Computed values

formula  symmetry  method  B0 [GPa]
Sc4CS3  Cmmm  PET-MAD-S 1.6 (machine-learned potential)  100